LaCd2SnGe in I4mm was studied in DFT-PBEsol, where its enthalpy of formation equals -0.40 eV atom⁻¹.

Within DFT-PBEsol, Hf2ZrS6 in Cm is found to have an enthalpy of formation of -1.54 eV atom⁻¹.

ScZrZn2 in Fm-3m was studied in DFT-HSE06, where its enthalpy of formation equals -0.32 eV atom⁻¹.

Ag5Pb in R32 was studied in DFT-PBEsol, where its enthalpy of formation equals 0.05 eV atom⁻¹.

SnSTe in R-3m was studied in vdW-DF-cx (remark: doubtful: it includes the strain energy of another functional's geometry), where its enthalpy of formation equals -0.30 eV atom⁻¹.

NbAlN2 in I41/amd was studied in DFT-PBEsol, where its enthalpy of formation equals -1.12 eV atom⁻¹.

Within DFT-PBEsol, NiBiTe in Pmn21 is found to have an enthalpy of formation of -0.19 eV atom⁻¹.

Within DFT (LDA), ordered Ga0.5In0.5S in R3m is found to have an enthalpy of formation of -0.50 eV atom⁻¹.

LiHSe in Ama2 was studied in r²SCAN+D4, where its enthalpy of formation equals -0.74 eV atom⁻¹.

KRbBi2S4 in C2 was studied in AM05, where its enthalpy of formation equals -0.83 eV atom⁻¹.

K2InH5 in P4/mmm was studied in SevenNet-0 (machine-learned potential), where its enthalpy of formation equals -0.11 eV atom⁻¹.

Si7C in Pm was studied in MACE-MPA-0 (machine-learned potential), where its enthalpy of formation equals 0.17 eV atom⁻¹.

Ta2NbSi in Ama2 was studied in DFT-HSE06, where its enthalpy of formation equals -0.37 eV atom⁻¹.

CsNaIn2Br4 in P2/m was studied in DFT-PBEsol, where its enthalpy of formation equals -1.18 eV atom⁻¹.

Pb4SSe2Te in P4/mmm was studied in PET-OMat-S (machine-learned potential), where its enthalpy of formation equals -0.50 eV atom⁻¹.

Within DFT (LDA), tungsten digermanide in P6222 (remark: doubtful: it includes the strain energy of another functional's geometry) is found to have an enthalpy of formation of 0.05 eV atom⁻¹.

Within DFT-PBEsol, VRhGe in F-43m is found to have an enthalpy of formation of -0.43 eV atom⁻¹.

Within DFT (LDA), RuCuAl2 in Cmme is found to have an enthalpy of formation of -0.51 eV atom⁻¹.

Cu2ZnSiSe2Te2 in C2 was studied in mBEEF (remark: doubtful: it includes the strain energy of another functional's geometry), where its enthalpy of formation equals -0.31 eV atom⁻¹.

Within PET-OMat-S (machine-learned potential), CsRb2MgBr5 in Immm is found to have an enthalpy of formation of -1.81 eV atom⁻¹.

Within DFT-r2SCAN, YScSi2 in Amm2 is found to have an enthalpy of formation of -0.87 eV atom⁻¹.

Within DFT-PBEsol, MgZn2Te3 in P31m is found to have an enthalpy of formation of -0.52 eV atom⁻¹.

Within MACE-MPA-0 (machine-learned potential), Cd6ZrO8 in Fm-3m is found to have an enthalpy of formation of -1.57 eV atom⁻¹.

Within PET-OMAD-S (machine-learned potential), Hf4PtZn in Cmmm is found to have an enthalpy of formation of -0.47 eV atom⁻¹.

Within DFT-HSE06, VTiSi in P4/nmm (remark: doubtful: it includes the strain energy of another functional's geometry) is found to have an enthalpy of formation of -0.42 eV atom⁻¹.

Within DFT (LDA), NbNi in P21/m is found to have an enthalpy of formation of -0.19 eV atom⁻¹. In experiments on NbNi (phase not stated), the formation enthalpy is -45.2 kJ/mol.

Ru5PtAl6 in C2/m was studied in DFT-PBEsol (remark: doubtful: it relaxed to a cell whose proportions differ from the given one's by over 8%), where its enthalpy of formation equals -0.75 eV atom⁻¹.

Within DFT-r2SCAN, MgTiIrAl in F-43m is found to have an enthalpy of formation of -0.75 eV atom⁻¹.

InGaBSb3 in Cm was studied in DFT (LDA) (remark: doubtful: it includes the strain energy of another functional's geometry), where its enthalpy of formation equals 0.16 eV atom⁻¹.

Within DFT-HSE06, Fe5In in P-3m1 is found to have an enthalpy of formation of 0.05 eV atom⁻¹.

HfNiRhIn in F-43m was studied in SevenNet-0 (machine-learned potential), where its enthalpy of formation equals -0.61 eV atom⁻¹.

Within SCAN, Li2MgHgAs2 in P-4m2 (remark: doubtful: it includes the strain energy of another functional's geometry) is found to have an enthalpy of formation of -0.61 eV atom⁻¹.